Compound	Symmetry	System	Theory	Remark	Result
ZrRh3Ge2	P63/mmc	neutral O interstitial, 36-atom cell	HSE06	-	density of states within about 0.4 eV of the Fermi energy 0.242 states/eV per atom
triclinic Re4Al11	P-1, triclinic	Ge_{Al} (site 2 of 6), Ge doping level: 9.09%	r2SCAN+SOC	-	density of states within about 0.4 eV of the Fermi energy 0.100 states/eV per atom
tetragonal TaMnPt2	I4/mmm, tetragonal	Hf_{Ta}, substitution level 1/9	HSE06	-	density of states within about 0.4 eV of the Fermi energy 0.396 states/eV per atom; spin polarisation in the vicinity of the Fermi level -40.50 %; net magnetic moment of the simulation cell (spin only) 30.7 μB; largest local magnetic moment (spin contribution) 3.949 μB
orthorhombic Mo4MnB2Si	Fmmm, orthorhombic	-	PBEsol	not the ground state	density of states within about 0.4 eV of the Fermi energy 0.639 states/eV per atom; spin polarisation in the vicinity of the Fermi level 13.34 %; largest local magnetic moment (spin contribution) 1.867 μB
tetragonal Sc2Pd9Te	P4/mmm, tetragonal	Pt_{Pd} (site 4 of 4), Pt doping level: 11.1%	r2SCAN+D3(BJ)-ATM+SOC	-	density of states within about 0.4 eV of the Fermi energy 0.583 states/eV per atom
tetragonal Y2PtNiC	P4/mmm, tetragonal	V_{Pt}^0, 30-atom simulation cell	N12	-	density of states within about 0.4 eV of the Fermi energy 0.534 states/eV per atom
orthorhombic Au12CuIn3	Amm2, orthorhombic	V_{Au}^0 (site 1 of 7), 32-atom simulation cell	PBEsol	-	density of states within about 0.4 eV of the Fermi energy 0.320 states/eV per atom
hexagonal Rb4KNaAs2	P-6m2, hexagonal	-	PBEsol	-	density of states within about 0.4 eV of the Fermi energy 0.588 states/eV per atom
trigonal Nb3V8Mo	P3m1, trigonal	Ta_{Nb} (next to 4 Nb and 12 V), substitution level 1/9	HSE06	-	density of states within about 0.4 eV of the Fermi energy 0.548 states/eV per atom
tetragonal BaLaTi2O5	P4/mmm, tetragonal	Ti_{La}^0, 36-atom simulation cell	r2SCAN-L	-	density of states within about 0.4 eV of the Fermi energy 0.418 states/eV per atom
tetragonal AuGa2Se4	P-42m, tetragonal	Si_{Ga}, substitution level 1/8	HSE06	-	density of states within about 0.4 eV of the Fermi energy 0.369 states/eV per atom
trigonal Nb3V2CN4	P3m1, trigonal	-	N12	-	density of states within about 0.4 eV of the Fermi energy 0.420 states/eV per atom